{"formula": "Ir1 Mg1 Ru1 Sc1 Zn2", "sg": "P1, no. 1", "xc": "SOGGA", "remark": "doubtful: it includes the strain energy of another functional's geometry", "ΔH_mix relative to Mg2RuIrZn2 (Amm2) and Sc2RuIrZn2 (Amm2) [meV atom⁻¹]": -20.32}